DFT results

a-InGaZnO4 obtained at a quenching rate of 270 K ps⁻¹, mean spectrum of 8 random O atoms, defect-free, melt-quenched sample 4, broadened by 1 eV, energy scale aligned to the experimental peak of ZnO by LAK with a full core hole on r2SCAN geometries (remark: not checked against measurements; a learned potential made the glass) -> O K-edge σ_abs at peak 1 of 2 0.91 Mb, O K-edge XAS intensity at the top of peak 2 of 2 (as a cross section) 0.70 Mb